Simulation summary

Co4B3 (C2/c), neutral B vacancy (10-fold site), 42-atom cell by DFT (r2SCAN) → average outward displacement of the defect's nearest neighbors 0.009 Å, maximum host-atom displacement 0.074 Å
TiMo7 (No. 10), neutral molybdenum vacancy (V(Mo)) (site 2 of 4), 32-site supercell by DFT (r2SCAN) → average outward displacement of the defect's nearest neighbors -0.020 Å, maximum host-atom displacement 0.039 Å